Computed values

| compound | space group | method | remark | result |
|---|---|---|---|---|
| Mg2Ag3Zn4 | C2/m, no. 12 | DFT (r2SCAN) | - | elastic tensor component C11 148 GPa; elastic tensor component C12 57.3 GPa; elastic tensor component C13 46.1 GPa; elastic tensor component C22 105 GPa; elastic tensor component C23 78.5 GPa; elastic tensor component C33 123 GPa |
| ZrNb3Zn8 | P3m1, no. 156 | DFT (r2SCAN) | - | elastic tensor component C11 248 GPa; elastic tensor component C12 79.3 GPa; elastic tensor component C13 94.1 GPa; elastic tensor component C33 236 GPa; elastic tensor component C44 85.0 GPa; elastic tensor component C14 -1.2 GPa |
| Yb2Pd2In | P4/mbm, no. 127 | DFT (r2SCAN) | - | elastic tensor component C11 113 GPa; elastic tensor component C12 62.1 GPa; elastic tensor component C13 62.9 GPa; elastic tensor component C33 93.0 GPa; elastic tensor component C44 42.3 GPa; elastic tensor component C66 33.8 GPa |
| monoclinic praseodymium aluminum borate | - | DFT (r2SCAN) | - | elastic tensor component C44 73.9 GPa; elastic tensor component C55 104 GPa; elastic tensor component C66 108 GPa; elastic tensor component C15 28.4 GPa; elastic tensor component C25 46.7 GPa; elastic tensor component C35 37.3 GPa |
| Fe5Co2 | P-1, no. 2 | DFT (r2SCAN) | - | elastic tensor component C24 -1.1 GPa; elastic tensor component C25 -25.8 GPa; elastic tensor component C26 -14.9 GPa; elastic tensor component C34 -2.8 GPa; elastic tensor component C35 24.4 GPa; elastic tensor component C36 17.2 GPa |
| Mg7Ga5 | C2/m, no. 12 | DFT (r2SCAN) | elastically unstable | elastic tensor component C44 -5.4 GPa; elastic tensor component C55 11.4 GPa; elastic tensor component C66 16.6 GPa; elastic tensor component C15 2.2 GPa; elastic tensor component C25 0.6 GPa; elastic tensor component C35 3.9 GPa |
| CaY2Ga6 | P6/mmm, no. 191 | DFT (r2SCAN) | - | elastic tensor component C11 179 GPa; elastic tensor component C12 52.2 GPa; elastic tensor component C13 24.3 GPa; elastic tensor component C33 111 GPa; elastic tensor component C44 47.0 GPa |
| barium pyrovanadate (Ba2V2O7) | P-1, no. 2 | DFT (r2SCAN) | - | elastic tensor component C24 5.4 GPa; elastic tensor component C25 5.2 GPa; elastic tensor component C26 1.0 GPa; elastic tensor component C34 7.3 GPa; elastic tensor component C35 13.0 GPa; elastic tensor component C36 -1.4 GPa |
| SrCoPdAs2 | I-4m2, no. 119 | DFT (r2SCAN) | - | elastic tensor component C11 144 GPa; elastic tensor component C12 33.8 GPa; elastic tensor component C13 53.3 GPa; elastic tensor component C33 69.1 GPa; elastic tensor component C44 35.7 GPa; elastic tensor component C66 38.2 GPa |
| Ba2RhPt | R3m, no. 160 | r2SCAN+rVV10 | - | elastic tensor component C11 88.6 GPa; elastic tensor component C12 47.8 GPa; elastic tensor component C13 3.1 GPa; elastic tensor component C33 20.3 GPa; elastic tensor component C44 0.1 GPa; elastic tensor component C14 0.5 GPa |
| YAu2Zn2 | I4/mmm, no. 139 | DFT (r2SCAN) | - | elastic tensor component C11 112 GPa; elastic tensor component C12 97.8 GPa; elastic tensor component C13 92.3 GPa; elastic tensor component C33 163 GPa; elastic tensor component C44 36.8 GPa; elastic tensor component C66 40.3 GPa |
| Rh3PtBi4 | P2/m, no. 10 | DFT (r2SCAN) | - | elastic tensor component C11 210 GPa; elastic tensor component C12 90.6 GPa; elastic tensor component C13 90.9 GPa; elastic tensor component C22 164 GPa; elastic tensor component C23 105 GPa; elastic tensor component C33 165 GPa |
| Gd3MgAlS7 | P63 | DFT (r2SCAN) | - | elastic tensor component C11 112 GPa; elastic tensor component C12 31.9 GPa; elastic tensor component C13 42.9 GPa; elastic tensor component C33 99.2 GPa; elastic tensor component C44 42.3 GPa |
| Zr3SnB | Cmcm, no. 63 | DFT (r2SCAN) | - | elastic tensor component C11 201 GPa; elastic tensor component C12 91.3 GPa; elastic tensor component C13 77.2 GPa; elastic tensor component C22 161 GPa; elastic tensor component C23 71.3 GPa; elastic tensor component C33 264 GPa |
| Y3InO | P4/nmm, no. 129 | DFT (r2SCAN) | - | elastic tensor component C11 105 GPa; elastic tensor component C12 96.1 GPa; elastic tensor component C13 31.4 GPa; elastic tensor component C33 146 GPa; elastic tensor component C44 40.9 GPa; elastic tensor component C66 75.1 GPa |
| C25H35NO4 | P1, no. 1 | r2SCAN+rVV10 | - | elastic tensor component C44 4.0 GPa; elastic tensor component C55 6.6 GPa; elastic tensor component C66 5.8 GPa; elastic tensor component C14 0.2 GPa; elastic tensor component C15 -2.0 GPa; elastic tensor component C16 -0.1 GPa |
| C4H5O4NS | P-1 | r2SCAN+rVV10 | - | elastic tensor component C45 3.0 GPa; elastic tensor component C46 -1.6 GPa; elastic tensor component C56 0.3 GPa |
| MgBeS2 | I-42d, no. 122 | DFT (r2SCAN) | - | elastic tensor component C11 118 GPa; elastic tensor component C12 57.7 GPa; elastic tensor component C13 61.8 GPa; elastic tensor component C33 89.7 GPa; elastic tensor component C44 52.1 GPa; elastic tensor component C66 42.5 GPa |
| Ba8PdPtAg2 | P2/m, no. 10 | DFT (r2SCAN) | - | elastic tensor component C46 2.5 GPa |
| Bi4ZnO9 | P2/c | DFT (r2SCAN) | - | elastic tensor component C46 1.7 GPa |
| Ni2PdS4 | Fd-3m, no. 227 | DFT (r2SCAN) | - | elastic tensor component C11 157 GPa; elastic tensor component C12 98.8 GPa; elastic tensor component C44 36.4 GPa |
| C12H8BrCuN2 | P-1 | r2SCAN+rVV10 | - | elastic tensor component C24 0.9 GPa; elastic tensor component C25 -0.5 GPa; elastic tensor component C26 -1.1 GPa; elastic tensor component C34 -1.7 GPa; elastic tensor component C35 -8.1 GPa; elastic tensor component C36 -3.0 GPa |
| Ti5CN4 | R-3m, no. 166 | DFT (r2SCAN) | - | elastic tensor component C11 556 GPa; elastic tensor component C12 149 GPa; elastic tensor component C13 164 GPa; elastic tensor component C33 539 GPa; elastic tensor component C44 218 GPa; elastic tensor component C14 18.8 GPa |
| BiNiTe | Pmn21 | DFT (r2SCAN) | - | elastic tensor component C11 125 GPa; elastic tensor component C12 61.2 GPa; elastic tensor component C13 41.9 GPa; elastic tensor component C22 124 GPa; elastic tensor component C23 62.2 GPa; elastic tensor component C33 147 GPa |